Calculated properties

alpha-aluminium oxide (#167), point defect Be_Al, overall spin moment 1 μB when the defect charge is 0, 0 μB when it is -1 | HSE06 hybrid DFT (remark: from an extrapolated curve; such values missed their lab check) | reorganisation energy λ for q = 0, starting at the q = -1 equilibrium geometry 1.22 eV | HR factor, q = 0, starting at the q = -1 geometry 18
cubic Mg₃CdTe₄ (#215), point defect Er_Mg, alloy with an ordered atomic arrangement | HSE06 hybrid DFT (remark: this method missed its lab check) | minimum stable charge state -1 e
aluminium nitride, Y_Al-Y_Al associate, charge state -1, total spin 1/2, point group approx. Cs | DD-PBE0 on HSE06 geometries | N↑ − N↓ summed over all Al atoms 0.24 electrons | N↑ − N↓ summed over all N atoms 0.28 electrons | N↑ − N↓ summed over all Y atoms 0.47 electrons
tetragonal P42/nmc ZrO₂ with Al substituting 12.5% of the cation sites and charge-compensating vacancies on 3.12% of the O sites, -2% biaxial strain relative to the polar phase's (111) plane, lowest-energy orientation for this phase, one Zr₂₈Al₄O₆₂ SQS cell | r²SCAN+rVV10 (remark: this method missed its lab check; the tetragonal cell is distorted, and is tetragonal only on average) | orientationally averaged static dielectric constant, clamped cell 26.8 | static relative permittivity perpendicular to the film plane, strain held fixed, 4-fold axis inclined about 55° to the normal 26.9 | smallest eigenvalue of the static εr tensor at zero strain change 22.3 | middle eigenvalue of the static dielectric tensor at fixed strain 27.8 | maximum principal value of the clamped static dielectric tensor (constant strain) 30.4